Calculated properties

BN (boron nitride) (Fmm2, no. 42), biaxial ε_∥ = -1.5%, (010) plane; rev-vdW-DF2; unit-cell parameter a 2.476 Å; length of lattice vector b 6.566 Å; c lattice constant 4.281 Å; mass per unit volume 2.368 g/cm3; avg. NN distance r_NN 1.428 Å; minimum first-shell coordination distance d_min of B 1.428 Å [measured: unstrained BN (phase not stated): density = 2.3 g/cm³ (pyrolytic)]
Mo1 Nb1 P3 Ta1 (P-6, no. 174); DFT (PBEsol); B_0 216 GPa
Ga3AlAs4 (R3m); DFT (PBEsol); theoretical direct band gap 0.637 eV [measured: Ga0.75Al0.25As (alloy, F-43m): band gap = 1.81 eV (film, 300 K, direct, reflectivity)]
Hf3ZrN4 (P-6m2); optB88-vdW; density of states N(E) averaged over approximately E_F ± 0.2 eV 0.273 states/eV per atom
zinc-blende InP (F-43m); DFT (PBEsol); unit-cell parameter a 5.881 Å; mass per unit volume 4.760 g/cm3; avg. NN distance r_NN 2.547 Å; minimum first-shell coordination distance d_min of P 2.547 Å; longest center-to-vertex distance in the P coordination polyhedron 2.547 Å [measured: a = 5.9 Å (zincblende, 298 K), density = 4.787 g/cm³ (300 K)]
LuN (Fm-3m); DFT (PBEsol); density of states N(E) averaged over approximately E_F ± 0.2 eV 0.045 states/eV per atom; shear modulus (VRH average) 153.0 GPa; Young's modulus (Voigt–Reuss–Hill average) 360.0 GPa; elastic stiffness c11 400.6 GPa; elastic stiffness c12 77.53 GPa; elastic stiffness c44 147.6 GPa
Rb2SiF6 (rubidium fluosilicate) (Fm-3m, no. 225); r2SCAN+rVV10 (remark: doubtful: it includes the strain energy of another functional's geometry); E_form -3.46 eV/atom [measured: formation enthalpy = -2838 kJ/mol (single crystal, 298 K)]
layered LiRhO2 (R-3m); DFT (r2SCAN); mean atomic volume 9.4 Å³/atom